compound	system	theory	remark	Franck–Condon energy E<sub>FC</sub> in final charge state -1, from the ground-state geometry of initial charge state -2 [eV]	Huang–Rhys factor S for relaxation in charge state -1 from the geometry of charge state -2	1D effective phonon energy ħΩ, charge -1, -1/-2 CCD [meV]	Franck–Condon energy E<sub>FC</sub> in final charge state -2, from the ground-state geometry of initial charge state -1 [eV]	Huang–Rhys factor S for relaxation in charge state -2 from the geometry of charge state -1	1D effective phonon energy ħΩ, charge -2, -1/-2 CCD [meV]
baddeleyite-type HfO<sub>2</sub>	nearest-neighbor Lu<sub>Hf</sub>–Lu<sub>Hf</sub> pair, spin state with total moment 1 μB for defect charge -1 and 0 μB for defect charge -2, metastable form of the defect at charge -2	HISS	one charge is never the lowest (negative U); the pair isn't bound at some charges; such values missed their lab check	1.32	43	26	1.42	44	28